DFT results

rev-vdW-DF2 run on reaction SiCl* + H* → HCl* + Si* on Si-terminated TiSi(210) (axes b < c < a) (remark: not checked against measurements) finished: ΔE_rxn (species adsorbed separately) = 0.99 eV